{"compound": "Sr₂SbNbO₆", "space_group": "#123", "method": "DFT-LDA", "remark": "doubtful: it includes the strain energy of another functional's geometry", "ΔHf [eV atom⁻¹]": -2.68}